We ran r²SCAN on Nb3W2Mo2 (space group No. 2) and found that its states at the Fermi level is 0.51 per eV per atom.
When Hf2GaN (space group No. 166) is calculated with r²SCAN, the states at the Fermi level is 0.32 per eV per atom.
When filled skutterudite LaOs4Sb12 is calculated with r²SCAN, the states at the Fermi level is 0.58 per eV per atom.
We ran r²SCAN on Ti2TaRh3 (space group P4/mmm) and found that its states at the Fermi level is 1.01 per eV per atom.
We ran r²SCAN on YPtAuZn (space group No. 160) and found that its states at the Fermi level is 0.46 per eV per atom.
When Hf2Cr3Co (space group C2/m) is calculated with r²SCAN, the states at the Fermi level is 0.69 per eV per atom.
When LaAg3Zn2 (space group No. 63) is calculated with r²SCAN, the states at the Fermi level is 0.37 per eV per atom.
When VRuP2 (space group No. 26) is calculated with r²SCAN, the states at the Fermi level is 0.44 per eV per atom.
When orthorhombic perovskite SrNbO3 is calculated with r²SCAN, the states at the Fermi level is 0.26 per eV per atom.
We ran r²SCAN on Ti3Ni4Al (space group P4/mmm) and found that its states at the Fermi level is 1.01 per eV per atom.
We ran r²SCAN on YZr2Cu4Ge4 (space group No. 71) and found that its states at the Fermi level is 0.38 per eV per atom.
We ran r²SCAN on BaZnSn3 (space group I4mm) and found that its states at the Fermi level is 0.35 per eV per atom.
We ran r²SCAN on Ni6Pt5Cu (space group No. 71) and found that its states at the Fermi level is 1.13 per eV per atom.
We ran r²SCAN on PuPd6Hg (space group No. 123) and found that its states at the Fermi level is 0.38 per eV per atom.
We ran r²SCAN on TaCoCuAl (space group F-43m) and found that its states at the Fermi level is 0.054 per eV per atom.
We ran r²SCAN on Nb3V8Ru (space group R3m) and found that its states at the Fermi level is 0.56 per eV per atom.
We ran r2SCAN+rVV10 on YMnTe3 (space group P21/m) and found that its states at the Fermi level is 0.33 per eV per atom.
When ordered HgSn0.5Ge0.5As2 (space group No. 82) is calculated with r2SCAN+rVV10, the states at the Fermi level is 0.004 per eV per atom.
We ran r²SCAN on ordered TiSb0.5P0.5 (space group No. 194) and found that its states at the Fermi level is 0.35 per eV per atom.
We ran r²SCAN on Sr2Zn3Si (space group No. 69) and found that its states at the Fermi level is 0.39 per eV per atom.
We ran r²SCAN on Hf6MnAl2 (space group P-62m) and found that its states at the Fermi level is 0.90 per eV per atom.
When Y3SbS (space group No. 63) is calculated with r2SCAN+rVV10, the states at the Fermi level is 0.52 per eV per atom.
When Ba2InGe (space group No. 38) is calculated with r²SCAN, the states at the Fermi level is 0.45 per eV per atom.
When Cu2Zn7Ga2 (space group No. 12) is calculated with r²SCAN, the states at the Fermi level is 0.26 per eV per atom.
We ran r²SCAN on Y6NiIn2 (space group P-62m) and found that its states at the Fermi level is 0.72 per eV per atom.
We ran r²SCAN on Au2ZnSb (space group R-3m) and found that its states at the Fermi level is 0.40 per eV per atom.
When Ba2In3Sn (space group No. 8) is calculated with r²SCAN, the states at the Fermi level is 0.38 per eV per atom.
We ran r²SCAN on SrNi2Ge2 (space group No. 129) and found that its states at the Fermi level is 0.53 per eV per atom.
We ran r²SCAN on ScMn2Pt9 (space group P4/mmm) and found that its states at the Fermi level is 0.76 per eV per atom.
When La3PdAu2Hg2In (space group No. 38) is calculated with r²SCAN, the states at the Fermi level is 0.67 per eV per atom.
We ran r²SCAN on NiSnP (space group P21/c) and found that its states at the Fermi level is 0.15 per eV per atom.
When La6CN2 (space group No. 12) is calculated with r2SCAN+rVV10, the states at the Fermi level is 0.53 per eV per atom.